Computed values

A neutral Y atom on Ga's site in clean GaN(000-1) surface with gallium adatoms in a (2×2) arrangement (in-plane supercell area 1.05 nm²) was studied in RPBE//r2SCAN+rVV10 (remark: r2SCAN+rVV10 missed its lab check), where its energy change on moving the atom from the sixth atomic layer into an adatom's place, negative if favourable equals -2.71 eV, its 6th-to-2nd-layer segregation energy, negative when segregation is favoured equals -2.13 eV and its segregation energy to the 4th atomic layer from the 6th (negative = energetically favored) equals -0.12 eV.